{"formula": "reaction C2H2* + O* → CHC* + OH* on the Mo(111) surface", "xc": "optB88-vdW//rev-vdW-DF2", "remark": "the same calculation in rev-vdW-DF2 missed its lab check", "activation energy Ea (reference: reactants adsorbed separately) [eV]": 1.26}
{"formula": "AlN(10-10), outermost Al atoms each bonded to one OH, outermost N atoms each bonded to one H", "case": "reaction O-H* + HfCl4 → O-HfCl3* + HCl (first ligand exchange), slab model with a 0.93 nm² lateral cell", "xc": "ωB97M-V//r2SCAN+rVV10", "remark": "not checked against measurements; other bonds change too", "reaction energy after desorption of the gaseous product, relative to the separated reactants [eV]": -1.22}
{"formula": "orthorhombic Ge3La2Li2", "sg": "Cmcm", "case": "at the r2SCAN equilibrium geometry, lattice constants ordered a < c < b", "xc": "LAK + Boltzmann transport with a constant mean free path", "remark": "not checked against measurements", "[ρ(B) − ρ(0)]/ρ(0) (orbital, B ⊥ J, mean of three axes, Bλ = 100 T nm) [%]": 10, "[ρ(B) − ρ(0)]/ρ(0) (orbital, B ⊥ J, mean of three axes, Bλ = 1000 T nm) [%]": 250, "longitudinal orbital magnetoresistance Δρ/ρ at Bℓ = 100 T nm, averaged over three axes [%]": 4.6, "longitudinal orbital magnetoresistance Δρ/ρ at Bℓ = 1000 T nm, averaged over three axes [%]": 45}
{"formula": "Ga2O3 (amorphous)", "case": "O atom (bonded to 4 Ga; 3.89 Å from the defect) at an O vacancy (charge 0; the missing O was bonded to 3 Ga; nearest metals Ga at 1.5 Å, Ga at 1.7 Å, Ga at 2.2 Å, Ga at 3.3 Å and Ga at 3.5 Å)", "xc": "r2SCAN", "remark": "such values missed their lab check; a learned potential made the glass", "¹⁷O C_Q [MHz]": 2.49, "electric-field-gradient (EFG) asymmetry η": 0.80}
{"formula": "N-for-O substitution in amorphous In-Ga oxide with 1 In to every 2 Ga", "case": "host O site with Ga/In/In/Ga neighbours originally at 1.85/2.12/2.19/2.21 Å", "xc": "DD-PBE0", "remark": "a learned potential made the glass; not checked against measurements, and a related check on crystals missed; one site in one model", "(+/-) transition level below the conduction band [eV]": 1.89, "(+/-) transition level above the valence band [eV]": 2.03}
{"formula": "Ru (0001), bare", "case": "reaction [C2H3O2]* + Ru(tmm)(CO)3 → [C2H3O2]Ru(tmm)(CO)2* + CO (Ru(tmm)(CO)3 = tricarbonyl(trimethylenemethane)ruthenium) at a full inhibitor layer of acetic acid (bound by AcOH → C2H3O2* + ½ H2; 7.6 per nm²), 1.57 nm² supercell, gas pressure 10 Pa", "xc": "transition-state theory on r2SCAN+rVV10", "remark": "not checked against measurements; with estimated vibrations", "Ea for desorption of the gaseous product (Arrhenius, 250 °C) [eV]": 0.17, "log10 of the pre-exponential of the product desorption step in s⁻¹ at 250 °C": 14.6, "base-10 logarithm of the product desorption rate constant in s⁻¹ at 250 °C": 13.0}
{"formula": "reaction BF2(NH3)(g) → BF2(g) + NH3(g)", "xc": "r2SCAN-D4//ωB97X-D3(BJ)", "remark": "not checked against measurements", "dissociation energy at 0 K [eV]": 0.82}
{"formula": "bare MgO(100)", "case": "Cl atom (bonded to Al, and to Mg of the surface; one of 2 alike) of intact adsorbed AlCl3, coverage 0.71 per nm²", "xc": "r2SCAN ΔSCF on r2SCAN+rVV10 geometries", "remark": "not checked against measurements", "Cl 2p3/2 binding energy shift relative to Cl bonded to Al in gas-phase AlCl3 [eV]": -2.57, "initial-state Cl 2p3/2 chemical shift referenced to Al-bonded Cl in the free AlCl3 molecule [eV]": -1.51, "final-state term of ΔBE(Cl 2p3/2) vs. gas-phase AlCl3 (reference Cl bonded to Al) [eV]": -1.06}
{"formula": "the gas-phase dissociative electron attachment e⁻ + Ga(O2CH)2 → Ga(O2CH)⁻ (rearranged) + O2CH", "xc": "PBE0-D3(BJ)//ωB97X-D3(BJ)", "remark": "not checked against measurements", "minimum energy thermochemically required for the reaction at 0 K [eV]": 2.07}
{"formula": "a regular Si-Si bond near the interface of SiO2 on Si0.75Ge0.25(001) strained to Si", "case": "1.6 Å into the Si0.75Ge0.25 from interface 1, total charge 0, reaction: Si-Si + HCl → Si-Cl + H-Si", "xc": "r2SCAN+rVV10", "remark": "one path at one site in one model; more than one step, with one saddle converged; not checked against measurements", "apparent activation energy relative to the separated neutral site and gas-phase HCl [eV]": 1.60}
{"formula": "gas-phase reaction Ge(OtBu)2 → Ge(OH)(OtBu) + Me2C=CH2", "xc": "CCSD(T)//PBE0-D3(BJ)", "remark": "not checked against measurements", "reaction enthalpy at 298 K [kJ mol⁻¹]": 55.7}
{"formula": "amorphous indium gallium zinc oxide with an atomic ratio of In:Ga:Zn = 1:1:4", "case": "O atom (bonded to 2 In and 2 Zn; to 3 In and 1 Zn without the defect; 3.48 Å from the defect) at an O vacancy (charge 0; the missing O was bonded to 1 In, 1 Ga and 1 Zn; nearest metals In at 1.1 Å, Zn at 1.8 Å, Ga at 2.9 Å, Zn at 3.1 Å and Zn at 3.3 Å)", "xc": "r2SCAN", "remark": "such values missed their lab check; a learned potential made the glass", "¹⁷O C_Q [MHz]": 1.67, "electric-field-gradient (EFG) asymmetry η": 0.62}
{"formula": "the gas-phase reaction WO(OH)4 → WO(OH)3 + OH", "xc": "PBE0-D3(BJ)", "length of the W-O bond to the dissociating ligand before dissociation [angstrom]": 1.927, "overall Wiberg-Mayer bond order between the leaving ligand and the rest of the complex": 0.81, "k_rel (relaxed force constant) of the bond undergoing dissociation [N/m]": 298, "Bader fragment charge of the leaving ligand before dissociation [e]": -0.59, "ΔE_elec for dissociation into unrelaxed fragments [kJ mol⁻¹]": 466}
{"formula": "sapphire (Al2O3)", "case": "nearest-neighbor F_O–H_i pair, charge +1, spin 1/2, about C1 symmetry, nucleus: H with 2 Al at 1.93 to 2.02 Å, 5 O at 1.99 to 2.06 Å and 1 F at 2.01 Å, part of the defect and with the most spin", "xc": "DD-PBE0 on HSE06 geometries", "remark": "this charge is never the stable one", "isotropic ¹H HFCC a_iso [MHz]": 1421, "¹H anisotropic hyperfine constant b (A∥ = a + 2b) [MHz]": 8.16, "Voronoi spin population of the atom [electrons]": 0.671}
{"formula": "beta-Si3N4", "sg": "P63/m", "case": "Mg on Si's site, charge -2, no free-carrier scattering, 1e20 defects/cm³, averaged over directions", "xc": "r2SCAN + T-matrix and Boltzmann transport", "remark": "this method missed its lab check on dopants that give free carriers; this method makes the pure crystal's conductivity far too high", "lattice thermal conductivity at room temperature with defect scattering from the mass difference only [W/mK]": 203}
{"formula": "monoclinic HfO2", "case": "nearest-neighbor Al_Hf–Al_Hf pair, charge 0, atom: Al with 6 O at 1.83 to 2.20 Å, part of the defect", "xc": "HSE06 ΔSCF on r2SCAN geometries", "remark": "such values missed their lab check, which had only other elements", "Al 2p XPS chemical shift vs. Al on the Hf site (q = -1) [eV]": -0.46}
{"formula": "three-coordinated Si defect (2 × Si, 1 × O neighbors) near the interface of Si(001) with HfO2", "case": "0.4 Å into the Si from interface 1, the upper (001) face of Si against HfO2, total charge 0, reaction: Si• + HF → Si-F + H", "xc": "LC-ωPBE + transition-state theory with a kT/h prefactor", "remark": "one path at one site in one model; the released atom ends up bonded, not free; an end point may not be fully relaxed; more than one step, with one saddle converged; not checked against measurements", "zero-point-corrected log10 of the reverse reaction rate in s⁻¹ at 125 °C": -3.6, "zero-point-corrected log10 of the reverse reaction rate in s⁻¹ at 400 °C": 3.4}
{"formula": "Cl-covered Si0.5Ge0.5(100)-(2×1) in which both atoms of every dimer carry one Cl each", "case": "reaction SiH2Cl2 → SiH2Cl* + Cl* (opening one of the surface's Si-Ge bonds), 1.22 nm² supercell, gas pressure 10 Pa", "xc": "transition-state theory on r2SCAN+rVV10", "remark": "this method missed its lab check on sticking probabilities; a lower path may exist; one random arrangement of the alloy; the product can fall back, so it assumes a further step that takes 1 s; with estimated vibrations", "log10 of the net rate per site in s⁻¹ at 150 °C, ignoring competing reactions": -28.4, "log10 of the net rate per site in s⁻¹ at 250 °C, ignoring competing reactions": -25.5, "log10 of the net rate per site in s⁻¹ at 350 °C, ignoring competing reactions": -23.5, "log10 of the net rate per site in s⁻¹ at 450 °C, ignoring competing reactions": -22.0}
{"formula": "amorphous indium gallium zinc oxide with an atomic ratio of In:Ga:Zn = 3:1:1", "case": "In atom (neighbours O at 2.01, 2.04, 2.06 and 2.16 Å; nearest metal Ga at 3.13 Å; 2.31 Å from the defect) at an O vacancy (charge +1; the missing O was bonded to 2 In and 1 Ga; nearest metals In at 1.7 Å, Ga at 2.0 Å, In at 2.3 Å, In at 3.0 Å and In at 3.4 Å)", "xc": "r2SCAN", "remark": "a learned potential made the glass; it may ionize in a larger cell; this form is never the stable one in HSE06", "spin-up minus spin-down s-electron count in the atomic PAW sphere [electrons]": 0.008, "np↑ − np↓ within the atomic PAW sphere [electrons]": 0.005, "d-orbital spin population in the atom's PAW sphere [electrons]": 0.005}
{"formula": "α-cristobalite SiO2(101) with 4.9 single silanols per nm²", "case": "reaction O-H* + BCl3 → O-BCl2* + HCl (first ligand exchange), 1.63 nm² cell", "xc": "HSE06-D3(BJ)//r2SCAN+rVV10", "remark": "not checked against measurements; other bonds change too", "reaction energy after desorption of the gaseous product, relative to the separated reactants [eV]": -0.68, "reaction energy to the adsorbed product state, referenced to the separated reactants, before desorption [eV]": -1.11, "desorption energy of the gaseous product [eV]": 0.44}
{"formula": "gas-phase reaction Nb(NtBu)(OiPr)3 → Nb(NtBu)H(OiPr)2 + Me2CO", "xc": "transition-state theory on PBE0-D3(BJ)", "remark": "not checked against measurements; the saddle lies below the separated products", "log10(k∞/s⁻¹) at 200 °C": -7.1, "log10(k∞/s⁻¹) at 300 °C": -3.4, "log10(k∞/s⁻¹) at 400 °C": -0.8}
{"formula": "dissociation step *CHCO → *CH + *CO on the (211) facet of Ir", "xc": "RPBE//rev-vdW-DF2", "remark": "not checked against measurements", "reaction energy with each species adsorbed separately [eV]": -1.58}
{"formula": "aqueous cleavage of the Si-O bond of Si(OH)3-OH by OH⁻", "case": "3 additional explicit water molecules, 1 M etchant, associative mechanism", "xc": "ωB97M-V/SMD//B3LYP-D4", "remark": "this method missed its lab check", "free energy of the pre-reaction complex with respect to the isolated reactants at 25 °C [kJ mol⁻¹]": -9.1, "Gibbs free energy change at 25 °C from the separated reactants to transition state 1 (Si-O bond-forming step) [kJ mol⁻¹]": 40.3, "relative Gibbs energy of the intermediate adduct (25 °C, separated reactants taken as zero) [kJ mol⁻¹]": 11.8, "G(TS2) − G(separated reactants) for the Si–O bond-breaking step at 25 °C [kJ mol⁻¹]": 37.3, "Gibbs energy ΔG of the post-reactive complex relative to the reactants at infinite separation (25 °C) [kJ mol⁻¹]": -11.2}
{"formula": "gas-phase dissociative electron attachment e⁻ + HfMeCl → HfMe⁻ + Cl", "xc": "r2SCAN-D4//ωB97X-D3(BJ)", "remark": "not checked against measurements", "minimum energy thermochemically required for the reaction at 0 K [eV]": 5.02}